cadmium zinc oxide CdZn6O7 [R3m, rhombohedral]; MACE-MPA-0 (machine-learned potential); incompressibility: 119 GPa
barium copper aluminum silicide BaCuAlSi2 [I-4m2, tetragonal]; SevenNet-l3i5 (machine-learned potential); incompressibility: 73 GPa
ordered Ti3RuZn1.5Cd0.5 [I4mm, tetragonal]; r²SCAN; incompressibility: 145 GPa
tantalum tungsten zirconium carbide TaWZr2C4 [P2/m, monoclinic]; PET-OMat-S (machine-learned potential); incompressibility: 270 GPa
Ir-Cd-Al compound Ir2CdAl [P4/mmm, tetragonal]; rev-vdW-DF2; incompressibility: 188 GPa
zirconium tungsten nitride Zr2WN3 [Immm, orthorhombic]; PBEsol; incompressibility: 302 GPa
Ba-Cd-Ga compound BaCdGa [P6_3/mmc, hexagonal]; PET-OMAD-S (machine-learned potential); incompressibility: 28 GPa
Hf3TeSe5 [P31m]; rev-vdW-DF2; incompressibility: 33 GPa
V6IrAl [Pm-3]; PBEsol; incompressibility: 216 GPa
Al-Sc-Ru compound AlSc3Ru2 [P4/mmm, tetragonal]; PET-OMat-S (machine-learned potential); incompressibility: 108 GPa
InGaAlP3 [Cc]; GFN1-xTB (tight binding); incompressibility: 72 GPa
Ag3Cu [I4/mmm]; EAM (force field); incompressibility: 118 GPa
Ba-Mg-Au-Zn compound BaMgAu2Zn [I-4m2, tetragonal]; MACE-MPA-0 (machine-learned potential); incompressibility: 46 GPa
sodium lead cadmium chloride Na2PbCdCl6 [R3, rhombohedral]; SevenNet-l3i5 (machine-learned potential); incompressibility: 23 GPa
ordered AlP0.8As0.2 [R3m, rhombohedral]; PBEsol; incompressibility: 84 GPa
4H-silicon carbide, at 7.5 GPa; PBEsol; incompressibility: 251 GPa [expt.: SiC (4H, P63mc) at ambient pressure: bulk modulus 220 GPa (300 K)]